First-principles data

formula & system & method & remark & shift in carbon 1s binding energy from that of carbon bonded to H, 2 C and Hf in gaseous cyclopentadienyltris(dimethylamido)hafnium [eV] \\
\hline
SiO2(101) (α-cristobalite, single SiOH: 4.9 nm⁻²) & C atom (in C5H7HfO2; bonded to H, 2 C and Hf; one of 5 alike) of the adsorbed product of the step O-Hf(C5H5)(NMe2)(OH)* + H2O → O-Hf(C5H5)(OH)2* + HNMe2 (earlier: HfCp(NMe2)3 binds at O-H and loses NMe2 as HNMe2, then H2O replaces the grafted group's NMe2 with OH, releasing HNMe2), areal coverage of 0.61 per square nanometer & PBEsol ΔSCF on r2SCAN+rVV10 geometries & not checked against measurements; the product may have lower forms & 0.59 \\